GGA-PBEsol gives a (1 0 1)-oriented AuTl₂ surface in I4/mcm (6.7 Å film) a surface energy of 0.45 J/m2.
DFT-LDA gives Co₃Ni₃P₄ in Pmm2 (remark: doubtful) a density of states within about 0.4 eV of the Fermi level of 0.423 states/eV per atom.
PET-OMat-S (machine-learned potential) gives Ba substituting for La in LaPt5 in P6/mmm (1 in 6) a substitution energy of 1.79 eV.
GGA-PBE predicts that a (1 1 0)-oriented cadmium oxide surface in Fm-3m (15.2 Å film) has a work function of 4.96 eV.
r²SCAN predicts that NaLiH₄N₂ in Fdd2 has a formation energy of -0.47 eV/atom.
GGA-PBE gives the (11-20) surface of TaNbC in P3m1 (4.7 Å film) a density of states within about 0.2 eV of the Fermi level of 0.778 states/eV per atom.
rev-vdW-DF2 gives a 2D form of boron nitride in P-6m2 (3 layers) a cleavage energy of 0.38 J/m2.
r²SCAN predicts that a 2D form of Ta₄MoS₁₀ in Cm (2 layers) has a density of states within about 0.2 eV of the Fermi level of 0.459 states/eV per atom.